First-principles data

formula; space group; case; functional; remark; result
gas-phase reaction Zr(NMe2)4(NH2Me) → Zr(NMe2)4 + MeNH2; -; -; a collision-limit estimate on ωB97M-V//PBE0-D3(BJ); not checked against measurements; upper-limit estimate of log10(k∞ / s⁻¹) at T = 200 °C 12.4
orthorhombic ZrO2; Pca21; P replacing O, 4a site, nearest neighbours 3 Zr + 1 O, d_avg = 2.23 Å; DD-RSH-CAM; this method missed its lab check; "(+3/+1) thermodynamic transition level above the valence band edge 3.63 eV; (+3/+1) thermodynamic transition level below the conduction band edge 2.84 eV; (+1/-1) thermodynamic transition level above the valence band edge 3.94 eV; (+1/-1) thermodynamic transition level below the conduction band edge 2.53 eV"